monoclinic HfO2 (P21/c), interstitial Fe, charge +2, spin 2, about Ci symmetry, nucleus: O with 1 Fe at 1.98 Å and 3 Hf at 2.11 to 2.21 Å, 1.98 Å from the atom with the most spin, mean of 2 alike | DD-PBE0 on HSE06 geometries | ¹⁷O A_iso: -9.68 MHz | anisotropic ¹⁷O hyperfine coupling constant b (A∥ = a + 2b): -2.30 MHz | ¹⁷O quadrupole coupling constant: -1.49 MHz | net spin within the atom's Voronoi cell: 0.080 electrons
alpha-quartz SiO2 (P3221), Cr on Si's site, charge +1, spin 1/2, about C2 symmetry, nucleus: O with 2 Si at 1.60 to 1.62 Å, 3.54 Å from the atom with the most spin, mean of 2 alike | PBEsol on HSE06 geometries | ¹⁷O A_iso: -2.30 MHz | anisotropic ¹⁷O hyperfine coupling constant b (A∥ = a + 2b): -0.62 MHz | ¹⁷O quadrupole coupling constant: -5.07 MHz | net spin within the atom's Voronoi cell: 0.002 electrons